Calculated properties

surface decomposition of CH2NH2* to CHNH2* + H* on the Si termination of tetragonal-phase MoSi2(112) by harmonic transition-state theory on optB88-vdW//rev-vdW-DF2 (remark: the same calculation in rev-vdW-DF2 missed its lab check on barriers) → log10 of the forward rate constant in s⁻¹ at 200 °C -1.9, log10 of the forward rate constant in s⁻¹ at 300 °C 0.6, log10 of the forward rate constant in s⁻¹ at 400 °C 2.4
the reaction SiCl3* → SiCl2* + Cl* on Mo(111) by harmonic transition-state theory on RPBE//rev-vdW-DF2 (remark: further bonds break past the saddle) → log10 of the forward rate constant in s⁻¹ at 200 °C 10.9, log10 of the forward rate constant in s⁻¹ at 300 °C 11.3, log10 of the forward rate constant in s⁻¹ at 400 °C 11.6, log10 of the reverse rate coefficient in s⁻¹ per surface site at 300 °C, for unit coverages of the reacting species 5.2
elementary step SiClF2* + * → SiF2* + Cl* on TaSi2(10-12) with Si termination by harmonic transition-state theory on RPBE//rev-vdW-DF2 → log10 of the forward rate constant in s⁻¹ at 200 °C 7.7, log10 of the forward rate constant in s⁻¹ at 300 °C 8.5, log10 of the forward rate constant in s⁻¹ at 400 °C 9.1, log10 of the reverse rate coefficient in s⁻¹ per surface site at 300 °C, for unit coverages of the reacting species 8.5
the reaction CH3F* → CH3* + F* on Al/Ir-terminated IrAl(110) by harmonic transition-state theory on rev-vdW-DF2 (remark: this method missed its lab check on barriers) → log10 of the forward rate constant in s⁻¹ at 200 °C 4.0, log10 of the forward rate constant in s⁻¹ at 300 °C 5.6, log10 of the forward rate constant in s⁻¹ at 400 °C 6.8, log10 of the reverse rate coefficient in s⁻¹ per surface site at 300 °C, for unit coverages of the reacting species -4.0, base-10 logarithm of the reactive sticking coefficient at 300 °C -6.9
reaction Ru(CH2CHCHCH2)(PhEt)* → Ru(CH2CHCHCH)(PhEt)* + H* on Ru(0001) precovered with 10.1 H per nm², 1.59 nm² cell, PhEt: ethylbenzene by harmonic transition-state theory on optB88-vdW//rev-vdW-DF2 (remark: the same calculation in rev-vdW-DF2 missed its lab check on clean surfaces' barriers; the barrier may be far too high, as the path may not begin at the reactant's lowest pose; the search may have missed a lower arrangement of the layer; may be too fast, as any rise to the separated fragments isn't counted) → log10 of the forward rate constant in s⁻¹ at 200 °C 2.6, log10 of the forward rate constant in s⁻¹ at 300 °C 4.4, log10 of the forward rate constant in s⁻¹ at 400 °C 5.6, log10 of the reactive sticking coefficient at 300 °C, neglecting site blocking by the layer 0.0
reaction TaF* + H* → Ta* + HF* on N-terminated ε-TaN(10-11) by harmonic transition-state theory on rev-vdW-DF2 (remark: this method missed its lab check on barriers; freeing the products takes more than this barrier; a reactant or product has no intact minimum) → log10 of the forward rate constant in s⁻¹ at 200 °C, per site at unit coverages -24.5, log10 of the forward rate constant in s⁻¹ at 300 °C, per site at unit coverages -17.9, log10 of the forward rate constant in s⁻¹ at 400 °C, per site at unit coverages -13.1
CF3CHO(a) → CF3CO(a) + H(a) on the Ir(211) facet by harmonic transition-state theory on RPBE//rev-vdW-DF2 → log10 of the forward rate constant in s⁻¹ at 200 °C 11.3, log10 of the forward rate constant in s⁻¹ at 300 °C 11.7, log10 of the forward rate constant in s⁻¹ at 400 °C 11.9, log10 of the reverse rate coefficient in s⁻¹ per surface site at 300 °C, for unit coverages of the reacting species 4.9, base-10 logarithm of the reactive sticking coefficient at 300 °C 0.0
the reaction Ru(chd)(CO)* → Ru(CO)* + chd* on Al-terminated RuAl(100), chd: 1,3-cyclohexadiene by harmonic transition-state theory on rev-vdW-DF2 (remark: this method missed its lab check on barriers; only an estimate, as no saddle converged) → log10 of the forward rate constant in s⁻¹ at 200 °C -5.0, log10 of the forward rate constant in s⁻¹ at 300 °C -1.6, log10 of the forward rate constant in s⁻¹ at 400 °C 0.8, log10 of the reverse rate coefficient in s⁻¹ per surface site at 300 °C, for unit coverages of the reacting species 3.8